First-principles data

When gaseous NEtMe (name: ethylmethylaminyl radical) is calculated with binary-encounter-Bethe (BEB) theory on Hartree-Fock orbitals with an ωB97M-V threshold (remark: not checked against measurements), the σ_ion (total, electron impact, 70 eV) is 9.91 Å², the σ_ion (total, electron impact, 100 eV) is 9.77 Å², the σ_ion (total, electron impact, 200 eV) is 7.85 Å², the σ_ion (total, electron impact, 500 eV) is 4.63 Å² and the σ_ion (total, electron impact, 1000 eV) is 2.82 Å².